Calculated properties

[r2SCAN] DyOF in No. 216, (331) face: surface energy per unit area = 1.11 J m⁻²
[r2SCAN+U+rVV10] Bi2CuO4 in No. 2, (-111) face: surface energy per unit area = 0.62 J m⁻²
[r2SCAN] W2O7 in R3, (11-20) surface (remark: may be polar): surface energy per unit area = 0.77 J m⁻²
[r2SCAN] GeSiB5 in No. 5, (31-1) face (remark: may be polar): surface energy per unit area = 2.28 J m⁻²
[r2SCAN+rVV10] Rb2VSe3 in Fmmm, (010) surface: surface energy per unit area = 0.18 J m⁻²
[PBEsol] Pt4BeGe2Si in No. 4, (001) face: surface energy per unit area = 1.60 J m⁻²
[r2SCAN+rVV10] CuZnBeGaS4 in No. 17, (100) face: surface energy per unit area = 0.87 J m⁻²
[r2SCAN+rVV10] CuBe2P2N5 in No. 36, (100) face: surface energy per unit area = 1.07 J m⁻²
[r2SCAN] ZrZnSi in Pnma, (101) surface: surface energy per unit area = 1.55 J m⁻²
[r2SCAN+rVV10] La2ON in No. 141, (100) face: surface energy per unit area = 0.98 J m⁻²
[r2SCAN] Ni2SiO4 spinel, (311) face: surface energy per unit area = 1.90 J m⁻²
[r2SCAN] BePdCl6 in P1, (1-10) surface: surface energy per unit area = 0.04 J m⁻²
[r2SCAN+rVV10] GeS2 in No. 154, (10-10) face: surface energy per unit area = 0.28 J m⁻²
[r2SCAN] Zr6Al2N in No. 225, (211) face: surface energy per unit area = 1.84 J m⁻²
[r2SCAN] YNi4B in No. 191, (0001) face, no spin: surface energy per unit area = 2.04 J m⁻²
[r2SCAN+rVV10] Cs2SrF4 in No. 55, (110) face: surface energy per unit area = 0.34 J m⁻²
[r2SCAN] La2Bi4Al3Ir3O18 in P-3, (10-10) surface: surface energy per unit area = 1.29 J m⁻²
[r2SCAN+rVV10] IrTe3 in No. 204, (100) face: surface energy per unit area = 0.17 J m⁻²
[r2SCAN] La2O3 in No. 167, (10-10) face: surface energy per unit area = 0.98 J m⁻²
[r2SCAN] Co2Ir3 in C2/m, (112) surface: surface energy per unit area = 2.26 J m⁻²
[r2SCAN] ZrIr in Pmma, (001) surface: surface energy per unit area = 1.72 J m⁻²
[r2SCAN] Ru2ZrGa in No. 123, (111) face: surface energy per unit area = 2.10 J m⁻²
[r2SCAN+rVV10] ScAl2Se4 in No. 166, (0001) face: surface energy per unit area = 0.13 J m⁻²
[r2SCAN] Pb5Hf4ZrO15 in No. 161, (10-14) face: surface energy per unit area = 1.19 J m⁻²
[r2SCAN] RbNaGe2O5 in Pna21, (100) surface (remark: perhaps lowered by a distortion): surface energy per unit area = 0.87 J m⁻²
[r2SCAN+rVV10] Ca2ThF6 in No. 194, (11-21) face (remark: may be polar): surface energy per unit area = 0.65 J m⁻²
[r2SCAN] CoOs3Si4 in No. 146, (11-20) face: surface energy per unit area = 2.05 J m⁻²
[r2SCAN] LiWAsO6 in No. 102, (110) face: surface energy per unit area = 0.55 J m⁻²
[r2SCAN] Sr3Ta2O8 in C2/c, (22-1) surface: surface energy per unit area = 0.65 J m⁻²
[r2SCAN+rVV10] ThSnTe3 in No. 62, (103) face (remark: perhaps lowered by a distortion): surface energy per unit area = 0.18 J m⁻²
[r2SCAN] Be2Si2SbAs3 in C2, (20-1) surface: surface energy per unit area = 0.97 J m⁻²
[r2SCAN] TaSiSb in No. 129, (001) face: surface energy per unit area = 0.83 J m⁻²